- tetragonal ScSmSb (I4/mmm): PBEsol with Hubbard-I f levels calculated gap in the Hubbard-I limit, where it is zero or a 4f level sets it 0.0 eV